Computed values

Pd6CuSb in No. 12 by r2SCAN meta-GGA => 4d orbital population per Pd atom (occupied states) 9.4, E_F-referenced center of mass of the occupied Pd 4d partial DOS -2.65 eV, 3d orbital population per Cu atom (occupied states) 9.8, E_F-referenced center of mass of the occupied Cu 3d partial DOS -1.91 eV, 5s orbital population per Sb atom (occupied states) 1.5, E_F-referenced center of mass of the occupied Sb 5s partial DOS -10.29 eV
Na3Fe2Cl8 in No. 12 by r²SCAN+U+rVV10 => 3d orbital population per Fe atom (occupied states) 6.0, E_F-referenced center of mass of the occupied Fe 3d partial DOS -5.56 eV, 3p orbital population per Cl atom (occupied states) 5.6, E_F-referenced center of mass of the occupied Cl 3p partial DOS -2.95 eV
PtAuZn6 in No. 166 by r2SCAN meta-GGA => 5d orbital population per Pt atom (occupied states) 9.4, E_F-referenced center of mass of the occupied Pt 5d partial DOS -3.75 eV, 5d orbital population per Au atom (occupied states) 9.8, E_F-referenced center of mass of the occupied Au 5d partial DOS -5.57 eV, 3d orbital population per Zn atom (occupied states) 10, E_F-referenced center of mass of the occupied Zn 3d partial DOS -8.08 eV
TmRhSn in No. 189 by r2SCAN meta-GGA => 5p orbital population per Sn atom (occupied states) 2.8, E_F-referenced center of mass of the occupied Sn 5p partial DOS -2.91 eV
TiAuZn in No. 189 by r2SCAN meta-GGA => 3d orbital population per Ti atom (occupied states) 3.0, E_F-referenced center of mass of the occupied Ti 3d partial DOS -1.65 eV, 5d orbital population per Au atom (occupied states) 9.6, E_F-referenced center of mass of the occupied Au 5d partial DOS -5.39 eV, 3d orbital population per Zn atom (occupied states) 10, E_F-referenced center of mass of the occupied Zn 3d partial DOS -7.40 eV
Y4Rh7Bi6 in Im-3m by r2SCAN meta-GGA => 6p orbital population per Bi atom (occupied states) 3.3, E_F-referenced center of mass of the occupied Bi 6p partial DOS -3.90 eV
BaPt2Ga in Pmmn by r2SCAN meta-GGA => 5p orbital population per Ba atom (occupied states) 6.0, E_F-referenced center of mass of the occupied Ba 5p partial DOS -13.59 eV, 5d orbital population per Pt atom (occupied states) 9.2, E_F-referenced center of mass of the occupied Pt 5d partial DOS -3.07 eV, 4s orbital population per Ga atom (occupied states) 1.3, E_F-referenced center of mass of the occupied Ga 4s partial DOS -6.96 eV
SrLaCuRuO6 in No. 7 by r²SCAN+U => 5d orbital population per La atom (occupied states) 1.1, La 5d-band center vs. VBM (occupied states) -3.23 eV, 4f orbital population per La atom (occupied states) 0.2, La 4f-band center vs. VBM (occupied states) -2.23 eV, 3d orbital population per Cu atom (occupied states) 9.1, Cu 3d-band center vs. VBM (occupied states) -3.84 eV